amorphous indium gallium zinc oxide with an atomic ratio of In:Ga:Zn = 2:1:3, O atom (neighbours Zn at 2.04 Å (which has 4 O), Ga at 2.06 Å (5 O), In at 2.08 Å (6 O), Zn at 2.13 Å (5 O)), defect-free, melt-quenched sample 6, broadened by 1 eV, energy scale aligned to the experimental peak of ZnO; r2SCAN with half a core hole (remark: not checked against measurements; a learned potential made the glass); peak cross-section of the O K-edge absorption (1st of 2 peaks) 1.13 Mb; peak cross-section of the O K-edge absorption (2nd of 2 peaks) 1.27 Mb